DFT results

formula, space group, method, L* value, a*, CIE 1976 b* coordinate, chroma in the CIE L*a*b* colour space
BaMo6Se8 Chevrel phase, -, r²SCAN, 69, -4, -1, 5
rhombohedral La6RuRhIr2, No. 146, r²SCAN, 75, 1, -3, 3
monoclinic Pd3ZnB, No. 9, r²SCAN, 75, 1, 2, 2
tetragonal YCu8Zn4, No. 139, r²SCAN, 86, 7, 8, 10
trigonal AgGaAl, No. 156, r²SCAN, 90, 2, -2, 3
Ta3Rh5, Cmmm, r²SCAN, 79, 1, 0.00, 1
tetragonal Ca2Au2Pb, No. 127, r²SCAN, 82, 5, 4, 6
monoclinic La6SbSe3S2, No. 12, r2SCAN+rVV10, 51, -7, -5, 9
orthorhombic HoPtSi, No. 62, r²SCAN, 72, -1, 5, 6
orthorhombic LaSc5Ru6, No. 71, r²SCAN, 74, -1, 6, 6
orthorhombic La2CoRu2, No. 71, r²SCAN, 79, 1, -1, 2
L12 Mn3Ir, No. 221, r²SCAN, 82, 0.00, 1, 1
tetragonal ScNb4C4, No. 87, r²SCAN, 78, -3, 5, 5
AgMg3Se4, Pm-3m, r²SCAN, 37, 13, -10, 17
trigonal La4P2Cl3, No. 164, r2SCAN+rVV10, 38, 2, -21, 21
orthorhombic Y5Ge2Bi2, No. 64, r2SCAN+rVV10, 71, 0.00, 6, 6